formula	space group	case	theory	remark	result	lab value
CaF2-type CoSi2	-	-	r2SCAN meta-GGA	-	DOS near EF (about ±0.4 eV) 0.299 states/eV per atom; polycrystalline shear modulus in the Voigt-Reuss-Hill approximation 86.42 GPa; VRH-averaged elastic modulus E 226.6 GPa; elastic modulus C11 279.4 GPa; elastic modulus C12 159.9 GPa; elastic modulus C44 110.7 GPa	Young's modulus = 160 GPa, C11 = 225 GPa (single crystal, 298 K, ultrasonic), C12 = 138 GPa (single crystal, 298 K, ultrasonic), C44 = 84 GPa (single crystal, 298 K, ultrasonic)
alpha-SnO	P4/nmm	-	DFT-LDA	-	DOS near EF (about ±0.4 eV) 0.060 states/eV per atom	-
WPt14Pd	P4/mmm	-	DFT-LDA	-	DOS near EF (about ±0.4 eV) 1.231 states/eV per atom	-
triclinic La5B2N4O2	P-1, #2	fluorine on the oxygen site, 1 in 4	r2SCAN meta-GGA	-	DOS near EF (about ±0.4 eV) 0.259 states/eV per atom	-
monoclinic Pd6In5Sn3	Cm, #8	-	r2SCAN meta-GGA	-	DOS near EF (about ±0.4 eV) 0.367 states/eV per atom; Pd3In4–Pd3Sn4 mixing energy (C2/m endmembers as reference) -12.63 meV/atom	-
ZrRhPdAu	Pmmm	neutral Au vacancy, 32-atom cell	OFR2	doubtful: the average over energy may be far from the value at the Fermi level itself, and can even change the other way	DOS near EF (about ±0.4 eV) 0.154 states/eV per atom	-
rhombohedral MnPt2Al4	R-3m, #166	neutral manganese-on-aluminum antisite (11-fold site), 28-atom cell	r2SCAN meta-GGA	-	DOS near EF (about ±0.4 eV) 0.313 states/eV per atom; spin polarization around the Fermi energy 2.24 %; M_tot per cell 18.56 Bohr magnetons; maximum site-projected spin moment 4.040 Bohr magnetons	-
orthorhombic Ga4NPAs2	Pmm2, #25	oxygen on the nitrogen site, 1 in 4	HSE06 hybrid DFT	-	DOS near EF (about ±0.4 eV) 0.080 states/eV per atom	-
gamma-Ti3O5	-	platinum on the titanium site (site 2 of 2), 1 in 12	HSE06 hybrid DFT	-	DOS near EF (about ±0.4 eV) 0.267 states/eV per atom	-
NbRuFePt	Pmmm	neutral Nb-on-Ru antisite, 32-atom cell	r2SCAN meta-GGA	-	DOS near EF (about ±0.4 eV) 0.628 states/eV per atom; spin polarization around the Fermi energy -28.71 %; M_tot per cell 19.89 Bohr magnetons; maximum site-projected spin moment 2.862 Bohr magnetons	-
damiaoite (PtIn2)	-	chromium on the indium site, 1 in 16	r2SCAN meta-GGA	doubtful: a missing or small moment may come from starting with too little spin, or none	DOS near EF (about ±0.4 eV) 0.526 states/eV per atom	-
Zr4WZn3	P4/mmm	Ag substituting for Zn (next to 1 W, 5 Zn and 8 Zr), 1 in 12	r2SCAN+rVV10	-	DOS near EF (about ±0.4 eV) 0.697 states/eV per atom	-
orthorhombic La2Pt3IrSn4	C222, #21	-	r2SCAN meta-GGA	-	DOS near EF (about ±0.4 eV) 0.554 states/eV per atom	-
RuIrO4	I41md	-	DFT (PBEsol)	-	DOS near EF (about ±0.4 eV) 0.483 states/eV per atom	-
tetragonal HfTi4N4	I4/m, #87	neutral missing titanium atom, 36-atom cell	r2SCAN meta-GGA	-	DOS near EF (about ±0.4 eV) 0.404 states/eV per atom	-
hexagonal Ta4B3Sn	P63/mmc, #194	neutral missing tantalum atom (6-fold site), 48-atom cell	HSE03	-	DOS near EF (about ±0.4 eV) 0.245 states/eV per atom	-
AgCu6	I4/mmm	Au substituting for Ag, 1 in 5	TASK	-	DOS near EF (about ±0.4 eV) 0.261 states/eV per atom	-
La2RuFeSi4	Amm2	neutral Fe-on-Si antisite (site 2 of 4), 32-atom cell	OFR2	-	DOS near EF (about ±0.4 eV) 0.607 states/eV per atom; spin polarization around the Fermi energy -9.44 %; M_tot per cell 4.848 Bohr magnetons; maximum site-projected spin moment 2.227 Bohr magnetons	-
cubic Co4InSe8	F-43m, #216	bismuth on the indium site, 1 in 4	r2SCAN+SOC	-	DOS near EF (about ±0.4 eV) 0.482 states/eV per atom	-
Sr2Ag4SbAs3	C222	-	HSE06 hybrid DFT	-	DOS near EF (about ±0.4 eV) 0.197 states/eV per atom	-
corundum-type V2O3	R-3c, #167	tungsten on the vanadium site, 1 in 16	DFT (PBEsol)	-	DOS near EF (about ±0.4 eV) 0.524 states/eV per atom; spin polarization around the Fermi energy 16.21 %; M_tot per cell 16.13 Bohr magnetons; maximum site-projected spin moment 1.085 Bohr magnetons	-
Pd5Au2Cu	Pbam	neutral Cu vacancy, 32-atom cell	optB88-vdW	-	DOS near EF (about ±0.4 eV) 1.111 states/eV per atom	-
orthorhombic TiFeSi	Pnma, #62	neutral missing silicon atom, 24-atom cell	r2SCAN+rVV10	-	DOS near EF (about ±0.4 eV) 0.651 states/eV per atom	-
TaNbC2	R3m	P substituting for C (site 3 of 8), 12.5% P	MGGAC	-	DOS near EF (about ±0.4 eV) 0.346 states/eV per atom	-
triclinic NbMo3Se7Te	P1, #1	tungsten on the molybdenum site (next to 5 Se and 1 Te), 1 in 6	rev-vdW-DF2	-	DOS near EF (about ±0.4 eV) 0.374 states/eV per atom	-
monoclinic Ir2Ga	P2/m, #10	palladium on the iridium site (next to 6 Ga and 7 Ir), 1 in 16	HSE06 hybrid DFT	-	DOS near EF (about ±0.4 eV) 0.345 states/eV per atom	-
rhombohedral Y8As3PS3	R-3m, #166	-	DFT (PBEsol)	-	DOS near EF (about ±0.4 eV) 0.366 states/eV per atom	-
rhombohedral Bi4As3	R-3m, #166	-	HISS	-	DOS near EF (about ±0.4 eV) 0.446 states/eV per atom	-
ScTiPt	P-62m	-	rVV10+SOC	-	DOS near EF (about ±0.4 eV) 1.028 states/eV per atom	-
TaNi2Te3	-	freestanding sheet	WC	-	DOS near EF (about ±0.4 eV) 0.588 states/eV per atom	-
cubic Ir2ZnGa	Fm-3m, #225	-	r2SCAN meta-GGA	doubtful	DOS near EF (about ±0.4 eV) 0.282 states/eV per atom	-
rhombohedral Th3Pt4	R-3, #148	-	HSE06 hybrid DFT	-	DOS near EF (about ±0.4 eV) 0.495 states/eV per atom	-